Task: estimate the LDA (VWN) result for Cd(In) in InIr₃ in Pm3̄m (on 1 of 8 sublattice sites).
Answer: DOS within ~0.4 eV of EF 1.019 states/eV per atom

Q: What does PBE0@PBE give for the (110) surface of pyrite-type ZnSe2 in Pa-3 (6.6 Å film)?
A: The calculated Eg^dir is 2.410 eV.

Task: estimate the PET-MAD-S 1.6 (machine-learned potential) result for the (110) double perovskite InAgCs₂F₆ surface (t_film = 12.7 Å).
Answer: γ_surf 0.4 J/m2

Q: What does DFT (PBEsol) give for the (112̄0) ordered Ta₀.₅Nb₀.₅N surface in P6̄m2 (t_film = 4.4 Å)?
A: The DOS within ~0.2 eV of EF is 0.826 states/eV per atom.

Q: What does DFT (PBE) give for a two-dimensional structure of PbGeS₃ in P2₁/c (1L)?
A: The E_vac − E_CBM is 3.4 eV.

Task: estimate the r2SCAN meta-GGA result for the (010) IrTe₂ surface in C2/m (t_film = 6.0 Å) (remark: doubtful: it includes the strain energy of another functional's geometry).
Answer: γ_surf 1.0 J/m2

Q: What does DFT-LDA give for AlSc₂YN₄ in R3m?
A: The lattice parameter along the a axis is 3.151 Å and the lattice parameter c is 30.64 Å.

Q: What does DFT (PBEsol) give for the (100) surface of Sr4Bi2O in I4/mmm (10.1 Å film) (remark: doubtful: it includes the strain energy of another functional's geometry)?
A: The γ_surf is 0.8 J/m2.

Task: estimate the DFT (PBEsol) result for thortveitite (Sc₂Si₂O₇) in C2/m.
Answer: calculated largest eigenvalue gap in the neighborhood of the Fermi level 4.275 eV and calculated energy separation between the highest filled and lowest empty states 4.275 eV

Task: estimate the DFT (PBE) result for monoclinic NaOH.
Answer: calculated largest eigenvalue gap in the neighborhood of the Fermi level 3.110 eV and calculated energy separation between the highest filled and lowest empty states 3.110 eV

Q: What does DFT (PBEsol) give for the (001) CoWB surface in Pnma (t_film = 9.8 Å)?
A: The calculated energy band gap is 0.0 eV.

Task: estimate the DFT (PBE) result for a (100)-oriented film of Ni₃CoSi₄ (about 8 Å thick, orientation given in the ordered crystal's axes, with tin in place of the outermost silicon).
Answer: mean nearest-neighbour distance 2.307 Å, thickness between the outermost atoms 7.656 Å and substituent–host NN distance in the slab 2.580 Å

Task: estimate the PBE+D3(BJ) result for AgLiCs₂Cl₄ in P4mm.
Answer: electron band mass 0.40 mₑ

Q: What does DFT (PBE) give for F(O) (site 3 of 3) in Ta₂O₅ in Cmmm (on 1 of 20 sublattice sites)?
A: The energy of substitution is 0.5 eV.

Q: What does AM05 give for ReK₂I₃Cl₃ in Fmm2?
A: The calculated energy band gap is 0.5 eV.

Q: What does revPBE give for the (100) Co₂Ir surface in Immm (t_film = 5.1 Å) (remark: doubtful: it includes the strain energy of another functional's geometry)?
A: The γ_surf is 2.7 J/m2.

Q: What does r2SCAN meta-GGA give for Pb(In) in ordered In₀.₅Ga₀.₅Te in P4/mmm (12.5% Pb-doped)?
A: The DOS within ~0.4 eV of EF is 0.388 states/eV per atom.

Q: What does r2SCAN meta-GGA give for the (110) surface of antifluorite Rb2Se in Fm-3m (5.7 Å film)?
A: The IP is 3.2 eV.

Q: What does DFT (PBEsol) give for rocksalt ErAs (remark: not the ground state)?
A: The calculated energy band gap is 0.0 eV.

Task: estimate the PET-OMAD-S (machine-learned potential) result for Sn₃CSi₈ in Cm.
Answer: cell volume per atom 21 Å³/atom

Task: estimate the DFT-LDA result for a two-dimensional structure of V₂NiO₆ in C2/m (1L).
Answer: IP 6.6 eV

Q: What does DFT-LDA give for ordered Ta₀.₂₅Nb₀.₇₅C in Pm3̄m?
A: The formation enthalpy is -0.7 eV per atom.

Task: estimate the DFT (PBEsol) result for Ag₂RbI₃ in Cmcm.
Answer: average high-frequency dielectric constant 4.340 and directionally averaged long-wavelength refractive index 2.083

Q: What does DFT (PBEsol) give for the (001) surface of HfZrO4 in P21 (15.6 Å film)?
A: The E_vac − E_CBM is 1.5 eV.

Task: estimate the DFT (PBEsol) result for a neutral C vacancy in Sc2CO in R-3m (28-atom cell, from the pure elements).
Answer: formation enthalpy 0.8 eV

Task: estimate the SevenNet-0 (machine-learned potential) result for Re₄NbTa₃Hf₄ in P2/m.
Answer: formation enthalpy -0.2 eV per atom

Q: What does r²SCAN+D3(BJ) give for ScBr₂Cl in Pm?
A: The average high-frequency dielectric constant is 3.535 and the directionally averaged long-wavelength refractive index is 1.880.

Task: estimate the DFT (PBE) result for neutral Va(W) (site 1 of 3) in W₅HfN₆ in P3̄1m (36-site supercell).
Answer: DOS within ~0.4 eV of EF 0.339 states/eV per atom

Task: estimate the DFT (PBE) result for neutral Va(Zn) in ZnMg₂O₃ in C2/m (36-site supercell).
Answer: total spin moment per cell 2 μB and highest spin moment of any atom 0.150 μB

Task: estimate the DFT (PBE) result for the (010) surface of GaAl3N4 in Cm (6.3 Å film) (remark: doubtful: it includes the strain energy of another functional's geometry).
Answer: γ_surf 2.1 J/m2

Q: What does rVV10 give for Cl substituting for Se (site 4 of 4) in SnPbGe2Se4 in Pm (under +2.25% of biaxial strain in the (001) plane (on the ordered crystal's own axes), 25% Cl)?
A: The lattice parameter along the a axis is 4.624 Å, the lattice constant b is 4.242 Å, the lattice parameter c is 11.36 Å, the doped-site bond distance d_avg, averaged over the 3 nearest neighbours is 2.844 Å and the relative change in mean atomic volume is -1.273 %.

Q: What does DFT (PBE) give for NbTaN in P4/nmm?
A: The cell volume per atom is 13 Å³/atom.